[TASK] Tl₂HgBr₄(100) surface in C2/m, film thickness 11.8 Å: ionization potential = 6.17 eV
[DFT-HSE06] Ta₂MoGa in P4/mmm (remark: doubtful: it includes the strain energy of another functional's geometry): energy of formation = -0.25 eV per atom
[DFT-HSE06] CsSnSe₃ in P1̄: calculated band gap = 2.09 eV
[DFT-HSE06] Cd4HgS2TeSe2 in Cm: calculated band gap = 0.98 eV
[WC] TiTaW₂(010) surface in Imm2, film thickness 4.5 Å (remark: doubtful: it includes the strain energy of another functional's geometry): surface energy = 2.82 J/m²
[DFT (LDA)] YGe₂TaO₈ in I4̄m2 (remark: doubtful: it includes the strain energy of another functional's geometry): energy of formation = -2.72 eV per atom
[DFT-r2SCAN] ordered Sn₀.₄Ge₀.₆ in Cm, Si_Sn (next to 3 Ge and 1 Sn), sublattice concentration 1/12: density of states within about 0.4 eV of the Fermi level = 0.061 states/eV per atom
[OFR2] RhNiZn₂ in Fm3̄m, V_Zn×, 32-atom supercell, referenced to the pure elements (remark: doubtful: it includes the strain energy of another functional's geometry): defect formation energy = 2.65 eV
[mTASK] ordered Ti₂In₀.₅Ga₀.₅(110) surface in C2/m, film thickness 11.4 Å: work function = 2.51 eV
[DFT-PBEsol] Cd₅ZnS₃Te₃ in Cm, Te_Cd× (site 4 of 5), 36-atom supercell, referenced to the pure elements: defect formation energy = 2.23 eV
[DFT-r2SCAN] La₄Ag₃Cu in P4/mmm: energy of formation = -0.22 eV per atom
[r²SCAN+rVV10] A15 V₃Ir in Pm3̄n, Rh_Ir, sublattice concentration 1/8: density of states within about 0.4 eV of the Fermi level = 0.736 states/eV per atom
[r²SCAN0] SnGe5Si2 in Amm2: calculated widest gap near the Fermi level = 1.072 eV, calculated gap between filled and empty levels = 1.072 eV
[DFT-HSE06] Hf₄MoPd in P4/mmm: density of states within about 0.2 eV of the Fermi level = 1.040 states/eV per atom
[DFT-PBEsol] Sr₂Sb₂Te(100) surface in I4/mmm, film thickness 6.4 Å: surface energy = 0.86 J/m²
[DFT-r2SCAN] Mg4CuGa in C2/c, neutral Ga-on-Mg antisite (12-fold site), 24-atom cell, from the pure elements: defect formation energy = -0.15 eV